DFT results

Calculations on the (001) surface of Ru5AuGa6 in Immm (6.4 Å film) with TM (remark: doubtful) yield a N(E) within ~0.2 eV of EF of 0.923 states/eV per atom.

With DFT-HSE06, we obtain for the (101) tetragonal ZrPd5In4 surface in P4/mmm, no. 123 (6.5 Å thick) a N(E) within ~0.2 eV of EF of 0.474 states/eV per atom.

Calculations on the (010) orthorhombic CaScNi2Al4 surface in Amm2, no. 38 (6.0 Å thick) with DFT-PBEsol yield a N(E) within ~0.2 eV of EF of 0.792 states/eV per atom.

With DFT-HSE06, we obtain for a (100) film of Y2HfGa2 (about 14 Å thick (on the ordered crystal's own axes), with In for the outermost Ga) a N(E) within ~0.2 eV of EF of 0.750 states/eV per atom.

Calculations on the (11-20) surface of Ru2CoCu in P-6m2 (7.8 Å film) with DFT-PBEsol yield a N(E) within ~0.2 eV of EF of 1.173 states/eV per atom, a spin polarization near the Fermi level of -0.43 % and a maximum atom-resolved spin moment of 1.641 μ_B.

Calculations on the (110) orthorhombic Ti2Pd3 surface in Cmcm, no. 63 (17.8 Å thick) with DFT-HSE06 yield a N(E) within ~0.2 eV of EF of 0.532 states/eV per atom.

With DFT-PBEsol, we obtain for the (100) tetragonal HfNiGe2 surface in P4/nmm, no. 129 (3.8 Å thick) (remark: doubtful) a N(E) within ~0.2 eV of EF of 0.836 states/eV per atom.

Calculations on the (001) tetragonal WRh2 surface in I4_1/amd, no. 141 (17.2 Å thick) with DFT-HSE06 yield a N(E) within ~0.2 eV of EF of 0.517 states/eV per atom.

With DFT (LDA), we obtain for the (110) tetragonal Ir8Co surface in I4/mmm, no. 139 (11.4 Å thick) a N(E) within ~0.2 eV of EF of 1.173 states/eV per atom.

With DFT-PBEsol, we obtain for WFe5Al4 in P4/mmm a N(E) within ~0.2 eV of EF of 0.944 states/eV per atom, a spin polarization near the Fermi level of -50.92 %, a shear modulus (VRH average) of 103.8 GPa, a Hill Young's modulus EH of 266.1 GPa, an elastic constant C11 of 282.4 GPa and an elastic constant C12 of 150.2 GPa.

Calculations on the (10-10) trigonal IrPt2 surface in P-3m1, no. 164 (21.5 Å thick) with DFT (LDA) yield a N(E) within ~0.2 eV of EF of 1.485 states/eV per atom.

Calculations on CoNi4 in I4/m with mBEEF yield a N(E) within ~0.2 eV of EF of 0.912 states/eV per atom, a spin polarization near the Fermi level of -70.07 % and a maximum atom-resolved spin moment of 1.893 μ_B.

Calculations on the (11-20) hexagonal NbInS2 surface in P-6m2, no. 187 (4.9 Å thick) with DFT-PBEsol yield a N(E) within ~0.2 eV of EF of 0.642 states/eV per atom.

Calculations on the (10-10) surface of Ca2Pd3Sb in P63/mmc (4.8 Å film) with TASK yield a N(E) within ~0.2 eV of EF of 0.565 states/eV per atom.

Calculations on the (010) monoclinic ZrTiTe3 surface in P2_1/m, no. 11 (9.5 Å thick) with r2SCAN+D3(BJ)-ATM yield a N(E) within ~0.2 eV of EF of 0.475 states/eV per atom.

With WC, we obtain for the (101) tetragonal Au5Sn4 surface in I4/m, no. 87 (11.3 Å thick) (remark: doubtful) a N(E) within ~0.2 eV of EF of 0.336 states/eV per atom.

With DFT-r2SCAN, we obtain for the (100) surface of SrAgZnSi2 in I-4m2 (6.4 Å film) a N(E) within ~0.2 eV of EF of 0.419 states/eV per atom.

With DFT-PBEsol, we obtain for the (001) monoclinic Mn2Ni4Zn3 surface in C2/m, no. 12 (22.1 Å thick) a N(E) within ~0.2 eV of EF of 0.575 states/eV per atom, a spin polarization near the Fermi level of -5.85 % and a maximum atom-resolved spin moment of 3.131 μ_B.

With HISS, we obtain for the (110) tetragonal Ag3CuAl3 surface in I4mm, no. 107 (8.4 Å thick) a N(E) within ~0.2 eV of EF of 0.226 states/eV per atom.

Calculations on the (100) surface of TiCo3 in I4/mmm (7.1 Å film) with TASK (remark: doubtful) yield a N(E) within ~0.2 eV of EF of 0.723 states/eV per atom, a spin polarization near the Fermi level of -62.55 % and a maximum atom-resolved spin moment of 1.969 μ_B.

Calculations on the (110) tetragonal Ti4AuIn3 surface in P4/mmm, no. 123 (10.4 Å thick) with DFT-PBEsol yield a N(E) within ~0.2 eV of EF of 1.193 states/eV per atom.

With AM05, we obtain for the (010) surface of Co2PtNi4 in Imm2 (3.5 Å film) a N(E) within ~0.2 eV of EF of 1.609 states/eV per atom, a spin polarization near the Fermi level of -74.88 % and a maximum atom-resolved spin moment of 1.922 μ_B.

Calculations on monoclinic La3In2Ga2 in C2/m, no. 12 with BLYP yield a N(E) within ~0.2 eV of EF of 0.830 states/eV per atom.

With DFT-HSE06, we obtain for the (101) tetragonal Sc5PtNi4 surface in P4/mmm, no. 123 (9.3 Å thick) a N(E) within ~0.2 eV of EF of 0.527 states/eV per atom.